Calculated properties

We ran MS-PBEl on a neutral Zn vacancy (site 1 of 3) in Ca2Zn4GeSi3 (P-4m2) (30-atom cell) and found that its density of states within about 0.4 eV of the Fermi level is 0.236 states/eV per atom. When a Cd(Y) center (next to 1 Sn and 5 Te) in yttrium tin telluride Y₄SnTe₄ (No. 12) (12.5% Cd) is calculated with HSE06, the density of states within about 0.4 eV of the Fermi level is 0.161 states/eV per atom.